DFT results

| crystal | case | functional | remark | infrared intensity (per cell, field normal to the surface) [km/mol] |
|---|---|---|---|---|
| hydroxylated (101) face of α-cristobalite SiO$_2$ with 4.9 OH nm⁻² present as single silanols | band of the bend of OH bonded to Hf (the lower in wavenumber of 2 such; one mode per cell) at the reacting site after the step O-Hf(NEtMe)(OH)2* + H2O → O-Hf(OH)3* + HNEtMe (earlier: Hf(NEtMe)4 binds at O-H and loses NEtMe as HNEtMe, then H2O replaces the grafted group's NEtMe with OH, releasing HNEtMe (twice)), 1.6 nm² surface cell | rev-vdW-DF2 | not checked against measurements; the product may have lower forms; less sure, as it couples to atoms that were held | 0.4 |